[non-SCC DFTB (tight binding)] SiC (P-6m2): energy difference ΔE with respect to the P3m1 phase = 1312 meV atom⁻¹
[PBEsol] chalcopyrite ZnSnAs₂ (remark: doubtful: it includes the strain energy of another functional's geometry): energy difference ΔE with respect to the P3m1 phase = -47.62 meV atom⁻¹
[PBE] HgMgSe2 (P63mc) (remark: doubtful: it includes the strain energy of another functional's geometry): energy difference ΔE with respect to the P3m1 phase = 10.09 meV atom⁻¹
[PET-OMAD-S (machine-learned potential)] CdZnSe₂ (R3m): energy difference ΔE with respect to the P3m1 phase = -1.71 meV atom⁻¹
[WC] zincblende SiSn: energy difference ΔE with respect to the P3m1 phase = 20.07 meV atom⁻¹
[RPBE] CuAu-ordered InGaSb2 (P-4m2): energy difference ΔE with respect to the P3m1 phase = -16.65 meV atom⁻¹
[MEAM (force field)] L10 FePd (P4/mmm): energy difference ΔE with respect to the P3m1 phase = -84.55 meV atom⁻¹
[r2SCAN+D3(BJ)] LiSbS₂ (I4₁/amd) (remark: doubtful: it includes the strain energy of another functional's geometry): energy difference ΔE with respect to the P3m1 phase = -123.3 meV atom⁻¹